1. ZrN (Fm-3m), W in solid solution, rich limits set by the pure elements or spontaneous vacancies, ignoring other compounds: optB86b-vdW on r2SCAN geometries (remark: the same calculation in r2SCAN missed its lab check) Zr-rich equilibrium activation enthalpy of diffusion via V_Zr, with its most stable site as the zero of energy 6.61 eV, N-rich equilibrium activation enthalpy of diffusion via V_Zr, with its most stable site as the zero of energy 3.79 eV